DFT (PBEsol) gives Fe1 Pd4 V1 (space group Cmmm, No. 65) (remark: doubtful) a volumetric mass density of 10.71 g/cm³, a nearest-neighbor distance averaged over all atoms of 2.608 angstrom, an a-axis length of 3.823 angstrom, a cell parameter along the b axis of 11.26 angstrom, a lattice parameter c of 3.835 angstrom and a mean bond length between the V site and its 12 nearest neighbours of 2.644 angstrom.
r²SCAN+rVV10 gives Hf3 S1 Se7 Zr1 (space group Cm, No. 8) a volumetric mass density of 6.712 g/cm³, a nearest-neighbor distance averaged over all atoms of 2.637 angstrom, an a-axis length of 25.54 angstrom, a cell parameter along the b axis of 3.744 angstrom, a lattice parameter c of 6.483 angstrom and a lattice parameter β (conventional cell) of 104.7 degrees.
r2SCAN meta-GGA predicts that Cd1 Cs2 O4 Pb1 (space group P1, No. 1) has a volumetric mass density of 7.397 g/cm³, a nearest-neighbor distance averaged over all atoms of 2.402 angstrom, an a-axis length of 7.073 angstrom, a cell parameter along the b axis of 7.888 angstrom and a lattice parameter c of 9.333 angstrom.
r2SCAN meta-GGA predicts that Pt2Cu3Au3 (space group P2/m) (P2/m order with 53% unlike pairs) has a volumetric mass density of 16.26 g/cm³, a nearest-neighbor distance averaged over all atoms of 2.668 angstrom, an a-axis length of 4.686 angstrom, a cell parameter along the b axis of 2.784 angstrom, a lattice parameter c of 9.245 angstrom and a lattice parameter β (conventional cell) of 97.09 degrees.
r2SCAN meta-GGA predicts that Ag2 La3 Ni1 Sn3 (space group P-62m, No. 189) has a volumetric mass density of 7.772 g/cm³, a nearest-neighbor distance averaged over all atoms of 2.954 angstrom, an a-axis length of 7.841 angstrom, a lattice parameter c of 4.202 angstrom and a mean bond length between the Ag site and its 9 nearest neighbours of 3.157 angstrom.
r²SCAN+rVV10 gives Cd1 O6 Sn2 Zn3 (space group P4mm, No. 99) a volumetric mass density of 5.886 g/cm³, a nearest-neighbor distance averaged over all atoms of 2.071 angstrom, an a-axis length of 3.933 angstrom, a lattice parameter c of 11.71 angstrom and a mean bond length between the Zn site and its 4 nearest neighbours of 2.017 angstrom.
DFT (PBEsol) gives TiFeNiZn (space group F-43m) a volumetric mass density of 7.949 g/cm³, a nearest-neighbor distance averaged over all atoms of 2.491 angstrom, an a-axis length of 5.752 angstrom and a mean bond length between the Zn site and its 8 nearest neighbours of 2.491 angstrom.
r2SCAN meta-GGA predicts that Cu3 Ti1 (space group Pm-3m, No. 221) has a volumetric mass density of 7.561 g/cm³, a nearest-neighbor distance averaged over all atoms of 2.646 angstrom, an a-axis length of 3.742 angstrom and a mean bond length between the Cu site and its 12 nearest neighbours of 2.646 angstrom.
r2SCAN meta-GGA predicts that F6 Ra1 Rb1 (space group P3, No. 143) has a volumetric mass density of 5.027 g/cm³, a nearest-neighbor distance averaged over all atoms of 2.187 angstrom, an a-axis length of 7.331 angstrom and a lattice parameter c of 9.059 angstrom.
r2SCAN meta-GGA gives ZrIrSi (space group P-62m) a volumetric mass density of 10.78 g/cm³, a nearest-neighbor distance averaged over all atoms of 2.578 angstrom, an a-axis length of 6.463 angstrom, a lattice parameter c of 3.978 angstrom and a mean bond length between the Zr site and its 15 nearest neighbours of 3.028 angstrom.
r2SCAN meta-GGA gives Al1 As2 In3 N2 (space group Cm, No. 8) a volumetric mass density of 5.809 g/cm³, a nearest-neighbor distance averaged over all atoms of 2.175 angstrom, an a-axis length of 12.27 angstrom, a cell parameter along the b axis of 3.852 angstrom, a lattice parameter c of 6.722 angstrom and a lattice parameter β (conventional cell) of 98.71 degrees.
DFT (PBEsol) predicts that Mn5 Ta4 Y1 (space group P4/mmm, No. 123) has a volumetric mass density of 12.29 g/cm³, a nearest-neighbor distance averaged over all atoms of 2.622 angstrom, an a-axis length of 3.063 angstrom, a lattice parameter c of 15.65 angstrom and a mean first-shell distance at the Ta site of 2.741 angstrom.